compound & theory & remark & result \\
\hline
B diffusion along the Σ19 (116)[1-10] symmetric tilt grain boundary in bcc W & RPBE & the same calculation in r2SCAN missed its lab check & diffusion barrier of interstitial B along [1$\bar{1}$0] 1.40 eV \\
diffusion of B through the fcc Cu lattice & r2SCAN meta-GGA & this method missed its lab check & migration energy of the B interstitial 0.96 eV \\